First-principles data

Sr₂ZrO₂Se₂ [I4/mmm] was studied in DFT-LDA, where its Hill-averaged shear modulus G_H equals 54.20 GPa, its Young's modulus (Voigt–Reuss–Hill average) equals 134.7 GPa, its elastic modulus C11 equals 216.4 GPa, its elastic modulus C12 equals 84.18 GPa and its elastic modulus C13 equals 28.47 GPa.
YSc4GaN6 [P3m1] was studied in GGA-PBEsol, where its Hill-averaged shear modulus G_H equals 122.8 GPa, its Young's modulus (Voigt–Reuss–Hill average) equals 306.9 GPa, its elastic modulus C11 equals 391.1 GPa, its elastic modulus C12 equals 123.7 GPa and its elastic modulus C13 equals 99.41 GPa.